Calculated properties

We ran r2SCAN+rVV10 on the reaction O-Mn(EtCp)* + H2O → O-Mn(OH)* + EtCpH (co-reactant's ligand exchange; following O-H* + Mn(EtCp)2 → O-Mn(EtCp)* + EtCpH; the grafted Mn is bonded to one O and one OH of the surface) on SiO<sub>2</sub>(101) surface (α-cristobalite) bearing 4.9 OH/nm² as single silanols (1.63 nm² cell) and found that its R(H-C) in the transition-state geometry, new bond is 1.36 angstrom, its R(Mn-O) in the transition-state geometry, new bond is 2.08 angstrom, its d(O–H) at the TS (bond cleaved) is 1.30 angstrom, its length of the shortest of 5 scissile Mn–C bonds in the TS geometry is 2.32 angstrom, its length of the longest of 5 scissile Mn–C bonds in the TS geometry is 3.18 angstrom and its lower bound on the imaginary frequency of the transition state is 986 cm-1.